crystal  space group  system  method  result  experiment
RbBrCl2  R-3m  -  HSE06  calculated smallest direct gap 4.069 eV; hole mass (harmonic mean over directions) 2.303 m_e; shear modulus (Hill average) 3.82 GPa; Young's modulus (Hill average) 10.23 GPa; elastic constant C11 14.64 GPa; elastic constant C12 9.54 GPa  -
Zr3SeS5  R3  +1% biaxial strain in the (0001) plane  r2SCAN+D3(BJ)  calculated smallest direct gap 1.606 eV  -
diamond (carbon)  -  -  HSE12s  calculated smallest direct gap 7.225 eV  smallest direct gap 7.3 eV (diamond, 298 K)
tetragonal RbAuC<sub>2</sub>  P4/mmm, no. 123  uniaxial strain ∥ [001]: -4.5%  PBEsol  calculated smallest direct gap 1.616 eV  -
orthorhombic HgMg<sub>3</sub>Te<sub>4</sub>  Amm2, no. 38  +2% strain along the [001] axis, no transverse cell relaxation  HSE06  calculated smallest direct gap 1.643 eV  -
tetragonal HZO  I-4m2, no. 119  (001) biaxial strain, ε = +1.5%  WC  calculated smallest direct gap 4.072 eV  -
tetragonal Sr<sub>3</sub>Sc<sub>2</sub>O<sub>5</sub>Te  P4/mmm, no. 123  -  r²SCAN  calculated smallest direct gap 2.929 eV  -
Y2S3  Fddd  -  HSE06  calculated smallest direct gap 2.719 eV  Y2S3 (monoclinic, P21/m): band gap 2.58 eV
HfSSe  C2/m  -  LDA  calculated smallest direct gap 0.543 eV  -
KNaTa2O6  Fm-3m  -1.5% biaxial strain in the (001) plane  LMBJ  calculated smallest direct gap 3.944 eV  -
rhombohedral ScInAl<sub>2</sub>N<sub>4</sub>  R3m, no. 160  ε<sub>biax</sub> = +1.5% in the (0001) plane, all other strains zero  PBEsol  calculated smallest direct gap 2.470 eV  -
tetragonal Be<sub>2</sub>STe  I-42d, no. 122  -  PBEsol  calculated smallest direct gap 2.057 eV  -